Calculated properties

According to MACE-MPA-0 (machine-learned potential), Nb2CN (space group Imm2) has an E_f of -0.59 eV atom⁻¹.

According to DFT (PBEsol), Cd₅SSeTe₃ (space group Cm) has an E_f of -0.45 eV atom⁻¹.

According to SevenNet-0 (machine-learned potential), BaSr₃Sn₂O₈ (space group Amm2) has an E_f of -2.40 eV atom⁻¹.

At the hybrid DFT (HSE06) level, Na₅HCl₄ (space group I4/mmm) shows an E_f of -1.57 eV atom⁻¹.

According to DFT (LDA), BaZnTiSe4 (space group P4/nbm) (remark: doubtful: it includes the strain energy of another functional's geometry) has an E_f of -1.26 eV atom⁻¹.

According to DFT (PBEsol), Co₂CuAl₂ (space group I4/mmm) has an E_f of -0.27 eV atom⁻¹.

According to DFT (PBEsol), Y2CuAl3 (space group P63/mmc) has an E_f of -0.48 eV atom⁻¹.

At the DFT (PBEsol) level, TiRu₄Ge₃ (space group I4/mmm) shows an E_f of -0.49 eV atom⁻¹.

According to DFT (r2SCAN), W₃Ta₃Al₂ (space group Pmm2) has an E_f of -0.14 eV atom⁻¹.

At the DFT (PBEsol) level, Ga₃Al₂P₄Sb (space group Imm2) shows an E_f of -0.36 eV atom⁻¹.

At the DFT (r2SCAN) level, Li₄IrO₄ (space group I4/m) (remark: not the ground state) shows an E_f of -1.68 eV atom⁻¹.

At the PET-MAD-S 1.6 (machine-learned potential) level, Y₃GaAl₃N₇ (space group Cm) shows an E_f of -1.36 eV atom⁻¹.